Calculated properties

SrAlSi5O2N7 (P1) | DFT (r2SCAN) | E_f: -1.7 eV atom⁻¹
Ti5Re24 (I-43m), no spin | DFT (r2SCAN) | E_f: -0.3 eV atom⁻¹
Pb16HgZr15O48 (P1) | hybrid DFT (HSE06) | E_f: -2.4 eV atom⁻¹
ε-FeSi (P213) | DFT (PBEsol) | E_f: -0.6 eV atom⁻¹ [observed: formation enthalpy -80.33 kJ/mol (298 K)]
Ta7WSi16 (F222) | DFT (r2SCAN) | E_f: -0.4 eV atom⁻¹
Sr2VO4Cl (Pbcm) | DFT (r2SCAN) | E_f: -3.1 eV atom⁻¹
Na3Ga3Te2O12 (P2) | DFT (r2SCAN) | E_f: -1.6 eV atom⁻¹
Ag2ZnBe3Al2Te8 (P-4) | r2SCAN+rVV10 | E_f: -0.4 eV atom⁻¹
HfW2O6 (P2_1/c) | DFT (r2SCAN) | E_f: -2.6 eV atom⁻¹
Si4SeS7 (Cccm) | r2SCAN+rVV10 | E_f: -0.7 eV atom⁻¹
Pd5AuGe (P4/mmm) | DFT (r2SCAN) | E_f: -0.3 eV atom⁻¹
RbCuSe (Pnma) | r2SCAN+rVV10 | E_f: -0.8 eV atom⁻¹
ScVO4 (P2/c) | r2SCAN+rVV10 | E_f: -3.2 eV atom⁻¹
Sc2ZrCo (Pnma) | DFT (r2SCAN) | E_f: -0.1 eV atom⁻¹
Pd5Sb3 (C2/c) | DFT (r2SCAN) | E_f: -0.4 eV atom⁻¹
Sr3Lu(BO3)3 (P6_3mc) | hybrid DFT (HSE06) | E_f: -3.0 eV atom⁻¹
LiB18N18 (P-3m1), no spin | r2SCAN+D4 | E_f: -1.3 eV atom⁻¹
GaCrMo2O8 (Immm) | hybrid DFT (HSE06) | E_f: -2.0 eV atom⁻¹
AlHfTaN4 (P21/c) | DFT (r2SCAN) | E_f: -1.5 eV atom⁻¹
Sn4TeBr6 (R3) | r2SCAN+rVV10 | E_f: -0.7 eV atom⁻¹
HfSnS3 (R-3) | HSE06+D3 | E_f: -1.2 eV atom⁻¹
ReIr4 (I4/m) | DFT (r2SCAN) | E_f: -0.1 eV atom⁻¹
Cs2RbBi2Ta3O12 (P21/m) | r2SCAN+rVV10 | E_f: -2.4 eV atom⁻¹
La2Y3Ge3 (P6_3/mcm) | DFT (r2SCAN) | E_f: -0.8 eV atom⁻¹
AcScS3 (Pnma) | r2SCAN+rVV10 | E_f: -2.4 eV atom⁻¹
tetragonal BaTiO3 | hybrid DFT (HSE06) | E_f: -3.2 eV atom⁻¹ [observed: formation enthalpy -1659.8 kJ/mol (298 K)]
Cs2La2Ta3NbO14 (Cmm2) | hybrid DFT (HSE06) | E_f: -3.0 eV atom⁻¹
Cd31CmAsTe23S8 (Cm) | r2SCAN+rVV10 | E_f: -0.6 eV atom⁻¹
CaLu2O4 (Pnma) | DFT (r2SCAN) | E_f: -3.6 eV atom⁻¹
Ni21Ga2B6 (Fm-3m) | DFT (r2SCAN) | E_f: -0.3 eV atom⁻¹
Cs2Rb2PdTe2Cl2 (Pbam) | rev-vdW-DF2 | E_f: -1.4 eV atom⁻¹
W2Mo2C3 (Pmn2_1), no spin | DFT (r2SCAN) | E_f: -0.1 eV atom⁻¹